crystal  space group  system  method  remark  formation energy [eV]
Ca-Ag-Al compound Ca$_2$AgAl$_7$  P4mm, #99  neutral $\mathrm{Va_{Ag}}$, relative to the pure elements, supercell of 40 atoms  r2SCAN+SOC  -  1.43
Pt-Pd-Cu compound Pt$_2$Pd$_3$Cu  P4/mmm, #123  neutral $\mathrm{N_{i}}$, relative to the pure elements, supercell of 54 atoms  PET-OMAD-S (machine-learned potential)  -  1.79
ordered Cd$_{0.125}$Zn$_{0.875}$S$_{0.875}$Se$_{0.125}$  Pm, #6  neutral $\mathrm{Cd_{i}}$, relative to the pure elements, supercell of 32 atoms  MACE-MPA-0 (machine-learned potential)  -  2.43
Sb$_3$Te$_2$  R-3m, #166  neutral $\mathrm{Sb_{Te}}$, 65-atom cell, Te-rich growth conditions  DFT (PBEsol)  -  0.48
Na3GaI4  I4/mmm  neutral Na-on-Ga antisite, 32-atom cell, from the pure elements  PET-OMat-S (machine-learned potential)  -  -1.84
lanthanum bismuth oxide (LaBiO$_3$)  P2$_1$/c, #14  neutral $\mathrm{O_{i}}$, relative to the pure elements, supercell of 40 atoms  hybrid DFT (HSE06)  doubtful: it includes the strain energy of another functional's geometry  0.51
ordered ZnS$_{0.375}$Se$_{0.5}$Te$_{0.125}$  Pm, #6  neutral $\mathrm{Se_{i}}$, relative to the pure elements, supercell of 32 atoms  hybrid DFT (HSE06)  doubtful: it includes the strain energy of another functional's geometry  2.65
Co-Pt-Ni compound CoPtNi$_2$  I-4m2, #119  neutral $\mathrm{Ni_{Pt}}$, relative to the pure elements, supercell of 32 atoms  r2SCAN+rVV10  doubtful: it includes the strain energy of another functional's geometry  0.64